Q: What does PBEsol + Landauer transport give for interstitial B at the Σ11 (113)[1-10] symmetric tilt grain boundary in fluorite CoSi2 (1.07 solute atoms per nm²) (remark: the same calculation in r2SCAN missed its lab check on pure metals' clean boundaries; the solute hardly binds there; the solute's site lies off the boundary plane; may not be converged)?
A: The ΔRA relative to the clean boundary is 0.41 fΩ m².

Task: estimate the PBEsol with spin–orbit coupling + Landauer transport result for Ag at the Σ5 (001) twist grain boundary in fcc Ir (substituting for Ir, 1.35 solute atoms per nm²) (remark: the same calculation in r2SCAN missed its lab check on pure metals' clean boundaries; may not be converged).
Answer: ΔRA relative to the clean boundary 0.065 fΩ m², RA 0.677 fΩ m², mean reflection coefficient for electrons 56.5 % and specific Landauer conductance (per unit area) 0.8357 ×10¹⁵ S/m²